r²SCAN run on BaRh2Sb [R-3m] finished: lattice constant a = 4.521 Å, lattice constant c = 16.77 Å, density = 7.805 g/cm³, mean distance to the nearest neighbour = 2.797 Å, shortest distance between two atoms = 2.648 Å
r²SCAN run on monoclinic Cd2 Hg3 Te7 Zn2 [Cm], point defect Bi_Te (site 3 of 7), substitution level 1/21 finished: lattice constant a = 7.864 Å, lattice constant b = 4.539 Å, lattice constant c = 26.33 Å, mean distance from the doped site to its 4 nearest neighbours = 2.735 Å, change in volume per atom = 0.081 %
r²SCAN run on YAuO2 [P63/mmc], Al substituting for Y, 1 in 8 finished: lattice constant a = 3.477 Å, lattice constant c = 12.05 Å, mean distance from the doped site to its 6 nearest neighbours = 1.990 Å, change in volume per atom = -4.512 %
r²SCAN run on rhombohedral Al3 Hf2 Ir1 [R3̄m] finished: lattice constant a = 5.225 Å, lattice constant c = 12.64 Å
GGA-PBEsol run on orthorhombic ordered In₀.₇₅Ga₀.₂₅As [Amm2] finished: lattice constant a = 4.235 Å, lattice constant b = 10.46 Å, lattice constant c = 10.22 Å, density = 5.240 g/cm³, mean distance to the nearest neighbour = 2.551 Å, mean distance from As to its 4 nearest neighbours = 2.598 Å
r²SCAN run on orthorhombic ScOF (scandium oxyfluoride) [Fddd] finished: lattice constant a = 6.964 Å, lattice constant b = 8.038 Å, lattice constant c = 9.948 Å
r²SCAN run on monoclinic Cd1 Hg4 Se3 Te2 [Cm] finished: lattice constant a = 14.89 Å, lattice constant b = 4.500 Å, lattice constant c = 10.97 Å
r²SCAN run on tetragonal Mg1 Ni1 Si3 [I4mm] finished: lattice constant a = 3.814 Å, lattice constant c = 10.17 Å